Calculated properties

| crystal | case | functional | remark | result |
|---|---|---|---|---|
| normal-density amorphous SiO₂ generated by bond switching | one CO2 molecule, bottleneck of the migration path in one cell (ring of 8 Si, 8 O), centred 2.42 Å from the nearest unperturbed host atom, with a shortest contact of 2.63 Å between O and O | transition-state theory on r2SCAN+rVV10 | not checked against measurements; the glass is a bond-switching model; may hold only below about 10^4 Pa; uncertain by an order of magnitude or more; a real film may be far more permeable | log10(P in mol/m/s/Pa) for the given cell, dilute-gas regime, 25 °C -17.4 |
| gas-phase dissociative electron attachment e⁻ + SiMe2(NH2) → SiMe(NH2) + CH3⁻ | - | CCSD(T)//ωB97X-D3(BJ) | not checked against measurements | thermochemical threshold at 0 K 1.98 eV |
| a-Ga₂O₃ | O atom (of a hydroxyl; neighbours Ga at 1.90 Å (which has 5 O), Ga at 2.01 Å (6 O); H at 0.969 Å; 0.97 Å from the defect) at interstitial H (charge +1; as a hydroxyl; nearest metals Ga at 2.3 Å, Ga at 2.6 Å, Ga at 2.7 Å, Ga at 2.8 Å and Ga at 2.9 Å) | LAK on r2SCAN geometries | such values missed their lab check; a learned potential made the glass; includes a lasting rearrangement of the glass | C_Q(¹⁷O) -7.41 MHz; EFG asymmetry parameter η 0.48 |
| Si₂N₂O | PKA on the O sublattice, sinoite-type, a > b > c, coordinated by 2 Si, 200-atom cell, T = 0 K, initial velocity along [-0.25 0.08 -1], 75° from a bond vector toward a neighbor, aimed to miss the Si atom 4.8 Å ahead by 0.5 Å, one run at a recoil energy of 10.9 eV | r2SCAN molecular dynamics | - | minimum O–Si distance reached in the cell 1.57 Å; shortest Si-Si interatomic distance in the supercell during the trajectory 2.47 Å |
| the first intermediate in the aqueous cleavage of the Si-O bond of SiF3-OSi(OH)3 (a cluster model of SiO2) by water (helped by H3PO4) | 3 further explicit waters, etchant at 1 mol/L, associative path; at this point: adduct | B3LYP-D4/C-PCM | - | distance between the central Si and the leaving O 1.620 Å |
| V_O near the SiO₂/GaN interface on the polar faces of GaN | 0.7 Å into the amorphous SiO2 from interface 1, the Ga face, (0001), of GaN against SiO2, total charge +2, reaction: H in the O vacancy + H on a nearby anion → the vacancy + H2 | HISS | one path at one site in one model; the reactants have a lower arrangement; not checked against measurements | Ea (forward) 1.79 eV; reaction energy 0.71 eV |
| amorphous InGaZnO₄ with a low mass density of 5.53 g cm⁻³ | H atom (neighbours Zn at 1.65 Å (which has 3 O), Zn at 1.72 Å (3 O); nearest O at 2.73 and 2.78 Å) at interstitial H (charge -1; as H on metal; nearest metals Zn at 1.7 Å, Zn at 1.7 Å, Ga at 3.3 Å, Zn at 3.5 Å and In at 3.7 Å) | HSE06 on r2SCAN geometries | such values missed their lab check, which had only other elements; a learned potential made the glass; usually not the lowest form at this charge | quadrupolar coupling C_Q(²H) 0.059 MHz; EFG asymmetry parameter η 0.46 |
| amorphous HfO₂ surface bearing 6.7 OH groups per nm² | reaction O-H* + Hf(NMe2)4 → O-Hf(NMe2)3* + HNMe2 (Hf(NMe2)4 = tetrakis(dimethylamido)hafnium) at a full inhibitor layer of bis(dimethylamino)dimethylsilane (bound by SiMe2(NMe2)2 + H* → SiC4H12N* + C2H7N; 1.7 per nm²), less one molecule per cell,, slab cell with a surface area of 1.19 nm² | optB88-vdW//r2SCAN+rVV10 | not checked against measurements; one patch of a glass that a learned potential made; other bonds change too | apparent activation energy relative to the separated reactants -1.77 eV; transition-state energy difference between the inhibited and uninhibited surfaces (inhibited − uninhibited, each at its best site) 0.25 eV; ΔE, separated reactants → adsorbed products -2.17 eV; net reaction energy with reactants and products at infinite separation -2.05 eV |